Computed values

tetragonal Mn$_{2}$InAl intermetallic (P4/mmm) by HSE03 => density of states within about 0.2 eV of the Fermi level 0.455 states/eV per atom, spin polarisation near the Fermi level -57.37 %
TaNbGe (P-62m) by MS-B86bl => density of states within about 0.2 eV of the Fermi level 0.905 states/eV per atom
tetragonal vanadium digermanide (I4/mmm) by DFT-PBEsol => density of states within about 0.2 eV of the Fermi level 0.426 states/eV per atom, mean Fermi velocity 4.849 10⁵ m/s, shear modulus (Hill average) 114.1 GPa, Young's modulus (Hill average) 272.1 GPa, elastic constant C11 233.0 GPa, elastic constant C12 127.0 GPa
tetragonal Fe$_{8}$Ag intermetallic (I4/mmm), (001) in-plane biaxial strain of -3.6%, no out-of-plane cell relaxation by DFT-PBEsol => density of states within about 0.2 eV of the Fermi level 1.126 states/eV per atom, spin polarisation near the Fermi level 14.28 %, largest spin moment on one atom 2.187 μB, mean in-plane stress, positive in tension -15.49 GPa
MnNi2Li (Fm-3m), on the lattice of MnPd2Li by PBEsol+SOC => density of states within about 0.2 eV of the Fermi level 0.511 states/eV per atom, largest spin moment on one atom 3.543 μB, largest orbital moment on one atom, in size 0.034 μB
VFe2Pt2 (C2/m), -1% uniaxial strain along [010] by DFT-PBEsol (remark: doubtful) => density of states within about 0.2 eV of the Fermi level 1.018 states/eV per atom, spin polarisation near the Fermi level -29.22 %, largest spin moment on one atom 2.523 μB, energy relative to the unstrained cell 0.530 meV/atom, uniaxial stress, positive in tension -1.332 GPa
V6SnSb (Pm-3) by DFT-PBEsol => density of states within about 0.2 eV of the Fermi level 1.135 states/eV per atom, shear modulus (Hill average) 67.95 GPa, Young's modulus (Hill average) 181.6 GPa, elastic constant C11 317.7 GPa, elastic constant C12 117.9 GPa, elastic constant C44 52.25 GPa
Ti3Mo5 (P4/mmm) by vdW-DF-cx => density of states within about 0.2 eV of the Fermi level 1.086 states/eV per atom
Ba2Cu2PAs (P-6m2), -3% biaxial strain in the (10-10) plane by SCAN+rVV10 => density of states within about 0.2 eV of the Fermi level 0.079 states/eV per atom
Ti5WZn2 (I4/mmm) by r²SCAN+SOC => density of states within about 0.2 eV of the Fermi level 1.272 states/eV per atom
trigonal Ni$_{2}$CuIn$_{2}$ intermetallic (P$\bar{3}$m1), +3% isotropic strain within the (0001) plane by SCAN => density of states within about 0.2 eV of the Fermi level 0.580 states/eV per atom
W2C (P-31m) by DFT-PBEsol => density of states within about 0.2 eV of the Fermi level 0.566 states/eV per atom